Calculated properties

crystal; symmetry; method; result
Sr2Ru5Ga9; I4/mmm; r²SCAN; "Bader volume averaged over Sr sites 16.2 Å3; Bader volume averaged over Ru sites 19.2 Å3; Bader volume averaged over Ga sites 15.1 Å3"
Ba3SrPd8; R3m; r²SCAN; "Bader volume averaged over Ba sites 23.1 Å3; Bader volume averaged over Sr sites 17.8 Å3; Bader volume averaged over Pd sites 20.8 Å3"
La8As3NSe4; R-3m; r2SCAN+rVV10; "Bader volume averaged over La sites 23.0 Å3; Bader volume averaged over As sites 33.3 Å3; Bader volume averaged over N sites 20.8 Å3; Bader volume averaged over Se sites 33.5 Å3"
Y8C4O3; C2/m; r²SCAN; "Bader volume averaged over Y sites 15.0 Å3; Bader volume averaged over C sites 19.3 Å3; Bader volume averaged over O sites 15.0 Å3"
ErBiCl6; C2; r2SCAN+rVV10; "Bader volume averaged over Er sites 14.2 Å3; Bader volume averaged over Bi sites 20.2 Å3; Bader volume averaged over Cl sites 33.4 Å3"
Hf6BBi2; P-62m; r²SCAN; "Bader volume averaged over Hf sites 18.0 Å3; Bader volume averaged over B sites 16.1 Å3; Bader volume averaged over Bi sites 30.5 Å3"
CsCl-type thorium monoantimonide; -; r2SCAN+rVV10; "Bader volume averaged over Th sites 25.4 Å3; Bader volume averaged over Sb sites 32.0 Å3"
Sr4MnTiO8; Cmmm; r2SCAN+U; "Bader volume averaged over Sr sites 16.1 Å3; Bader volume averaged over Mn sites 6.5 Å3; Bader volume averaged over Ti sites 6.6 Å3; Bader volume averaged over O sites 13.4 Å3"
Y2Cu3Zn4; Fmmm; r²SCAN; "Bader volume averaged over Y sites 15.6 Å3; Bader volume averaged over Cu sites 15.3 Å3; Bader volume averaged over Zn sites 17.9 Å3"
AgHg2PdF8; P2/m; r²SCAN; "Bader volume averaged over Ag sites 19.9 Å3; Bader volume averaged over Hg sites 18.8 Å3; Bader volume averaged over Pd sites 12.6 Å3; Bader volume averaged over F sites 14.0 Å3"
Zr2AlSi; Amm2; r²SCAN; "Bader volume averaged over Zr sites 16.5 Å3; Bader volume averaged over Al sites 16.5 Å3; Bader volume averaged over Si sites 25.7 Å3"
Ti6O2N; P-31m; r²SCAN; "Bader volume averaged over Ti sites 13.0 Å3; Bader volume averaged over O sites 10.0 Å3; Bader volume averaged over N sites 11.2 Å3"